First-principles data

an O vacancy with added 2 F near the interface of HfO2 on GaN(0001), 0.8 Å into the amorphous HfO2 from interface 1, the Ga face, (0001), of GaN against HfO2 | r2SCAN meta-GGA (remark: one site in one model; includes a wider rearrangement of the stack; a lower structure may be missing; not checked against measurements) | binding energy (positive if bound) relative to 2 separate atoms of interstitial F 4.2 Å into the amorphous HfO2 (Fermi level at the VBM of GaN) 3.09 eV | binding energy (positive if bound) relative to 2 separate atoms of interstitial F 4.2 Å into the amorphous HfO2 (Fermi level at mid-gap of GaN) 3.09 eV